Computed values

linear response in r2SCAN run on Ta2B2C (R-3m) finished: electron-phonon coupling constant λ = 0.68
Meep, on r2SCAN run on Bi2Rh2O7 (Fd-3m) finished: wire-grid extinction ratio (ER) at λ = 248 nm = 43.8 dB, wire-grid polarizer transmittance at 248 nm = 40 %